Simulation summary

HSE06 gives Al on Si's site next to interstitial F in alpha-quartz SiO2 (space group P3221) (charge +1, spin 1/2, about C1 symmetry, nucleus: O with 1 Si at 1.62 Å and 1 Al at 1.69 Å, 2.63 Å from the atom with the most spin) (remark: a lower, rearranged state exists; HSE06, which gave the structure, may spread the hole too far) an integrated p spin density inside the atomic PAW sphere of 0.244 electrons.
r²SCAN+rVV10 gives a vacancy of P beside a vacancy of P in the same plane in free-standing monolayer phosphorene (remark: depends on the cell's size; not checked against measurements) a formation energy when neutral (from black P) of 1.45 eV and a formation energy when neutral (with P from the monolayer itself) of 1.63 eV.